MnP-type PdSi(010) [Pnma] (slab: large) was studied in learned potential, on a structure that it relaxed and DFT didn't, where its MLIP adsorption energy of O (MLIP-relaxed structure, no DFT relaxation) equals -0.99 eV.
The (10$\bar{1}$1) surface plane of Pd$_{3}$Te$_{8}$ (palladium telluride) [R$\bar{3}$] (slab: large) was studied in learned potential, on a structure that it relaxed and DFT didn't, where its MLIP adsorption energy of O (MLIP-relaxed structure, no DFT relaxation) equals 1.89 eV.
The (0001) surface plane of MnPtAl intermetallic [P6$_{3}$/mmc] (slab: large) was studied in learned potential, on a structure that it relaxed and DFT didn't, where its MLIP adsorption energy of O (MLIP-relaxed structure, no DFT relaxation) equals -0.702 eV.
Within learned potential, on a structure that it relaxed and DFT didn't, the (10-11) surface of Rh4GaGe3 [R3] is found to have a MLIP adsorption energy of O (MLIP-relaxed structure, no DFT relaxation) of 0.87 eV.